Calculated properties

compound & system & method & remark & result \\
\hline
a free-standing (111) film of 5 cation layers cut from monoclinic (P21/c) ZrO2 & bare & r²SCAN+rVV10 & the same calculation in HSE06 missed its lab check; the k-mesh can miss a band edge & bulk-referenced ionization potential (average of the two surfaces) 7.20 eV \\
free-standing (100) slab of nonpolar orthorhombic (Pbcn) HfO$_{2}$ with 6 cation layers & indices based on a 4.9 × 5.7 × 5.2 Å unit cell, +3% in-plane biaxial strain, no adsorbates & one-shot HSE06 on r²SCAN+rVV10 orbitals and geometries & not checked against measurements; the k-mesh can miss a band edge & ionization energy averaged over both surfaces 8.62 eV; electron affinity χ (two-surface average) 2.69 eV; theoretical bandgap (counting any surface states) 5.93 eV \\
isolated slab with 8 metal-atom layers built from bulk ferroelectric Pca21 Hf$_{0.5}$Zr$_{0.5}$O$_{2}$ in the (010) orientation & P ∥ c, alt. Hf/Zr planes, O swapped for 2 F on both sides, 2× per side per 27 Å² & HSE06 on r²SCAN+rVV10 geometries & not checked against measurements; the k-mesh can miss a band edge & ionization energy averaged over both surfaces 8.48 eV; electron affinity χ (two-surface average) 2.89 eV; theoretical bandgap (counting any surface states) 5.59 eV \\